formula & space group & case & theory & result \\
\hline
Mg$_2$Ge$_3$O$_8$ & P6$_3$mc & temperature: 300 & r2SCAN & lattice thermal conductivity in its best direction at 300 K by the Boltzmann equation in r2SCAN 15.47 W/(m K); mean lattice thermal conductivity with one isotope of each element at 300 K by the Boltzmann equation in r2SCAN 13.77 W/(m K); share of the heat-carrying phonons' scattering that is by four-phonon collisions at 300 K by the Boltzmann equation in r2SCAN 2.0 %; free path beyond which half of the heat is carried at 300 K by the Boltzmann equation in r2SCAN 61.5 nm; lattice thermal conductivity along a at 300 K by the Boltzmann equation in r2SCAN 15.47 W/(m K); lattice thermal conductivity along b at 300 K by the Boltzmann equation in r2SCAN 15.47 W/(m K) \\
Ga$_2$BiS$_4$ & P4/nnc & - & r²SCAN's bands fitted to HSE06's (with spin-orbit coupling) & band gap of the bands used, in HSE06 with spin-orbit coupling 2.42 eV \\
CdGeAsP(001) slab & I2$_1$2$_1$2$_1$ & - & r2SCAN & surface energy 0.7 J/m2 \\
NbBr$_2$Cl$_2$(031) slab & Immm & - & r²SCAN+rVV10 & surface energy 0.1 J/m2 \\
CuLuGe(0001) slab & P$\bar{6}$m2 & - & r2SCAN & surface energy 1.6 J/m2 \\
AgErTe$_2$ & P$\bar{4}$2$_1$m & - & r²SCAN+rVV10 & bulk modulus 50 GPa \\
Aurivillius-phase Ta$_2$Bi$_2$SrO$_9$(110) slab & Cmc2$_1$ & - & r2SCAN & surface energy 1.1 J/m2 \\
hexagonal Mn3Sn & P63/mmc & - & r2SCAN & energy of formation 0.0 eV/atom \\